First-principles data

Q: What does DFT (r2SCAN) give for β-strontium imide?
A: The formation energy is -0.79 eV/atom.

Q: What does r2SCAN+rVV10 give for Cl$_2$I$_2$Th (C2/m, No. 12)?
A: The formation energy is -1.97 eV/atom.